Computed values

low-density a-InGaZnO4 model with ρ = 5.53 g·cm⁻³, In atom (neighbours O at 2.07, 2.10, 2.11, 2.16, 2.20 and 2.48 Å; nearest metal Ga at 3.00 Å; 4.68 Å from the defect) at interstitial H (charge 0; as H on metal; nearest metals Zn at 1.8 Å, In at 2.4 Å, Zn at 2.5 Å, In at 2.9 Å and Ga at 3.2 Å) / DFT-r2SCAN (remark: a learned potential made the glass; this method's Ga and In couplings were 30 to 70% too small in two measured radicals; the isotropic part lacks core polarization; this form is never the stable one in HSE06) / a_iso(¹¹⁵In) 12.8 MHz / principal ¹¹⁵In hyperfine coupling constant of least magnitude 7.1 MHz / principal hyperfine parameter A_ii of ¹¹⁵In (second largest in magnitude) 7.8 MHz / ¹¹⁵In hyperfine coupling tensor principal component (largest in magnitude) 23.4 MHz
amorphous 2:1:2 indium-gallium-zinc oxide, In atom (neighbours O at 2.00, 2.05, 2.13 and 2.18 Å; nearest metal Zn at 3.15 Å; 2.49 Å from the defect) at an O vacancy (charge +1; the missing O was bonded to 1 In and 3 Zn; nearest metals Zn at 1.5 Å, Zn at 2.1 Å, In at 2.5 Å, Zn at 3.5 Å and Ga at 3.6 Å) / HSE06 on r2SCAN geometries (remark: not checked against measurements; a learned potential made the glass; it may ionize in a larger cell; this method's Ga and In couplings were 30 to 70% too small in two measured radicals; the isotropic part lacks core polarization; this form is never the stable one in HSE06) / a_iso(¹¹⁵In) 371 MHz / principal ¹¹⁵In hyperfine coupling constant of least magnitude 349 MHz / principal hyperfine parameter A_ii of ¹¹⁵In (second largest in magnitude) 353 MHz / ¹¹⁵In hyperfine coupling tensor principal component (largest in magnitude) 410 MHz
amorphous In-Ga oxide (In:Ga = 1:1), In atom (neighbours O at 2.06, 2.11, 2.15, 2.20, 2.23 and 2.43 Å; nearest metal In at 3.30 Å; 4.75 Å from the defect) at an O vacancy (charge +1; the missing O was bonded to 2 In and 1 Ga; nearest metals Ga at 1.7 Å, In at 1.9 Å, In at 2.7 Å, Ga at 3.1 Å and Ga at 3.3 Å) / DFT-r2SCAN (remark: not checked against measurements; a learned potential made the glass; this method's Ga and In couplings were 30 to 70% too small in two measured radicals; the isotropic part lacks core polarization; this form is never the stable one in HSE06) / a_iso(¹¹⁵In) 43.3 MHz / principal ¹¹⁵In hyperfine coupling constant of least magnitude 42.3 MHz / principal hyperfine parameter A_ii of ¹¹⁵In (second largest in magnitude) 42.3 MHz / ¹¹⁵In hyperfine coupling tensor principal component (largest in magnitude) 45.3 MHz
amorphous 2:2:1 indium-gallium-zinc oxide, In atom (neighbours O at 2.08, 2.09, 2.18, 2.27, 2.27 and 2.27 Å; H at 2.35 Å; nearest metal In at 3.16 Å; 2.35 Å from the defect) at interstitial H (charge 0; as H on metal; nearest metals In at 2.3 Å, Ga at 2.3 Å, In at 2.4 Å, Ga at 2.4 Å and Ga at 2.9 Å) / HSE06 on r2SCAN geometries (remark: a learned potential made the glass; this method's Ga and In couplings were 30 to 70% too small in two measured radicals; the isotropic part lacks core polarization; this form is never the stable one in HSE06) / a_iso(¹¹⁵In) -132 MHz / principal ¹¹⁵In hyperfine coupling constant of least magnitude -128 MHz / principal hyperfine parameter A_ii of ¹¹⁵In (second largest in magnitude) -133 MHz / ¹¹⁵In hyperfine coupling tensor principal component (largest in magnitude) -135 MHz
In-Ga-O in the amorphous phase (In:Ga at. ratio 2:1), In atom (neighbours O at 2.04, 2.08, 2.16 and 2.51 Å; nearest metal In at 3.10 Å; 1.86 Å from the defect) with the most spin in its sphere at an O vacancy (charge +1; the missing O was bonded to 3 In and 1 Ga; nearest metals In at 1.9 Å, In at 2.1 Å, Ga at 2.2 Å, In at 2.7 Å and Ga at 3.3 Å) / HSE06 on r2SCAN geometries (remark: not checked against measurements; a learned potential made the glass; this method's Ga and In couplings were 30 to 70% too small in two measured radicals; the isotropic part lacks core polarization; this form is never the stable one in HSE06) / a_iso(¹¹⁵In) 3653 MHz / principal ¹¹⁵In hyperfine coupling constant of least magnitude 3557 MHz / principal hyperfine parameter A_ii of ¹¹⁵In (second largest in magnitude) 3562 MHz / ¹¹⁵In hyperfine coupling tensor principal component (largest in magnitude) 3841 MHz
amorphous 1:4:1 indium-gallium-zinc oxide, In atom (neighbours O at 2.06, 2.07, 2.10 and 2.13 Å; nearest metal Ga at 3.27 Å; 4.16 Å from the defect) at an O vacancy (charge +1; the missing O was bonded to 1 In, 1 Ga and 1 Zn; nearest metals In at 2.0 Å, Ga at 2.1 Å, Zn at 2.2 Å, Ga at 3.3 Å and Ga at 3.7 Å) / LAK on r2SCAN geometries (remark: not checked against measurements; a learned potential made the glass; the isotropic part lacks core polarization; this form is never the stable one in HSE06) / a_iso(¹¹⁵In) 26.5 MHz / principal ¹¹⁵In hyperfine coupling constant of least magnitude 26.2 MHz / principal hyperfine parameter A_ii of ¹¹⁵In (second largest in magnitude) 26.3 MHz / ¹¹⁵In hyperfine coupling tensor principal component (largest in magnitude) 27.1 MHz
amorphous 1:1:4 indium-gallium-zinc oxide, In atom (neighbours O at 2.11, 2.18, 2.18, 2.23, 2.25 and 2.35 Å; nearest metal Zn at 3.03 Å; 4.49 Å from the defect) at an O vacancy (charge +1; the missing O was bonded to 4 Zn; nearest metals Zn at 1.8 Å, Zn at 1.9 Å, Zn at 2.0 Å, Zn at 2.3 Å and Ga at 3.5 Å) / HSE06 on r2SCAN geometries (remark: not checked against measurements; a learned potential made the glass; this method's Ga and In couplings were 30 to 70% too small in two measured radicals; the isotropic part lacks core polarization; this form is never the stable one in HSE06) / a_iso(¹¹⁵In) 30.7 MHz / principal ¹¹⁵In hyperfine coupling constant of least magnitude 30.1 MHz / principal hyperfine parameter A_ii of ¹¹⁵In (second largest in magnitude) 30.2 MHz / ¹¹⁵In hyperfine coupling tensor principal component (largest in magnitude) 31.8 MHz
In-Zn-O in the amorphous phase (In:Zn at. ratio 5:1), In atom (neighbours O at 2.14, 2.19, 2.19, 2.19, 2.25 and 2.27 Å; nearest metal In at 3.21 Å; 4.84 Å from the defect) at an O vacancy (charge +1; the missing O was bonded to 4 In; nearest metals In at 1.9 Å, In at 2.1 Å, In at 2.4 Å, In at 2.9 Å and In at 3.7 Å) / HSE06 on r2SCAN geometries (remark: not checked against measurements; a learned potential made the glass; it may ionize in a larger cell; this method's Ga and In couplings were 30 to 70% too small in two measured radicals; the isotropic part lacks core polarization; this form is never the stable one in HSE06) / a_iso(¹¹⁵In) 93.0 MHz / principal ¹¹⁵In hyperfine coupling constant of least magnitude 91.0 MHz / principal hyperfine parameter A_ii of ¹¹⁵In (second largest in magnitude) 91.0 MHz / ¹¹⁵In hyperfine coupling tensor principal component (largest in magnitude) 97.0 MHz
amorphous In-Ga-Zn oxide (In:Ga:Zn = 3:1:1), In atom (neighbours O at 2.14, 2.16, 2.18 and 2.22 Å; nearest metal Zn at 2.96 Å; 2.17 Å from the defect) at an O vacancy (charge +1; the missing O was bonded to 4 In; nearest metals In at 2.1 Å, In at 2.2 Å, In at 2.5 Å, In at 2.6 Å and In at 3.6 Å) / LAK on r2SCAN geometries (remark: not checked against measurements; a learned potential made the glass; the structure isn't a minimum in HSE06; the isotropic part lacks core polarization; this form is never the stable one in HSE06) / a_iso(¹¹⁵In) 1409 MHz / principal ¹¹⁵In hyperfine coupling constant of least magnitude 1359 MHz / principal hyperfine parameter A_ii of ¹¹⁵In (second largest in magnitude) 1361 MHz / ¹¹⁵In hyperfine coupling tensor principal component (largest in magnitude) 1507 MHz
amorphous 1:2:1 indium-gallium-zinc oxide, In atom (neighbours O at 2.08, 2.13, 2.14, 2.18 and 2.20 Å; H at 2.09 Å; nearest metal Ga at 2.91 Å; 2.09 Å from the defect) at an O vacancy holding two H (charge +1; as H2; the missing O was bonded to 2 In, 1 Ga and 1 Zn; nearest metals Zn at 2.3 Å, In at 2.3 Å, In at 2.5 Å, Ga at 2.5 Å and In at 3.3 Å) / LAK on r2SCAN geometries (remark: not checked against measurements; a learned potential made the glass; the isotropic part lacks core polarization; this form is never the stable one in HSE06) / a_iso(¹¹⁵In) 378 MHz / principal ¹¹⁵In hyperfine coupling constant of least magnitude 344 MHz / principal hyperfine parameter A_ii of ¹¹⁵In (second largest in magnitude) 346 MHz / ¹¹⁵In hyperfine coupling tensor principal component (largest in magnitude) 442 MHz
amorphous In-Ga-Zn oxide (In:Ga:Zn = 2:1:1), In atom (neighbours O at 2.09, 2.13, 2.15, 2.60 and 2.61 Å; nearest metal Zn at 3.04 Å; 2.01 Å from the defect) with the most spin in its sphere at an O vacancy (charge +1; the missing O was bonded to 2 In and 2 Zn; nearest metals Zn at 1.8 Å, Zn at 1.9 Å, In at 2.0 Å, In at 2.4 Å and Ga at 3.7 Å) / HSE06 on r2SCAN geometries (remark: not checked against measurements; a learned potential made the glass; it may ionize in a larger cell; this method's Ga and In couplings were 30 to 70% too small in two measured radicals; the isotropic part lacks core polarization; this form is never the stable one in HSE06) / a_iso(¹¹⁵In) 2100 MHz / principal ¹¹⁵In hyperfine coupling constant of least magnitude 2054 MHz / principal hyperfine parameter A_ii of ¹¹⁵In (second largest in magnitude) 2058 MHz / ¹¹⁵In hyperfine coupling tensor principal component (largest in magnitude) 2187 MHz
In-Ga-O in the amorphous phase (In:Ga at. ratio 3:1), In atom (neighbours O at 2.08, 2.09, 2.17, 2.17, 2.25 and 2.33 Å; nearest metal Ga at 3.38 Å; 4.96 Å from the defect) at an O vacancy (charge +1; the missing O was bonded to 2 In and 1 Ga; nearest metals Ga at 1.8 Å, In at 2.1 Å, In at 2.7 Å, In at 2.9 Å and In at 3.7 Å) / LAK on r2SCAN geometries (remark: not checked against measurements; a learned potential made the glass; the isotropic part lacks core polarization; this form is never the stable one in HSE06) / a_iso(¹¹⁵In) 62.5 MHz / principal ¹¹⁵In hyperfine coupling constant of least magnitude 59.2 MHz / principal hyperfine parameter A_ii of ¹¹⁵In (second largest in magnitude) 60.2 MHz / ¹¹⁵In hyperfine coupling tensor principal component (largest in magnitude) 68.1 MHz